{"compound": "alpha-boron trioxide", "system": "P31 starting geometry", "method": "PBEsol", "relative energy E_rel (reference: P3121 structure) [meV per atom]": 0.01}
{"compound": "1T-germanium(IV) sulfide", "space_group": "P-3m1, trigonal", "method": "r2SCAN", "remark": "doubtful: it includes the strain energy of another functional's geometry", "relative energy E_rel (reference: P3121 structure) [meV per atom]": 48.12}
{"compound": "low quartz (silicon dioxide)", "method": "rigid-ion Morse (force field)", "relative energy E_rel (reference: P3121 structure) [meV per atom]": 0.00}
{"compound": "ZrO2", "space_group": "Pbca", "method": "MACE-MPA-0 (machine-learned potential)", "relative energy E_rel (reference: P3121 structure) [meV per atom]": -287.9}